cyclo[CH2CH2CHCHCH2CHCHCH]* → cyclo[CCH2CH2CHCHCHCH2CH]* + H* on Al/Ir-terminated IrAl(110) | rev-vdW-DF2 (remark: not checked against measurements) | reaction energy with each species adsorbed separately: -0.26 eV
SiF(CH3)2* dissociation to Si(CH3)2* + F* at the (110) surface of tungsten | rev-vdW-DF2 (remark: not checked against measurements) | reaction energy with each species adsorbed separately: 0.08 eV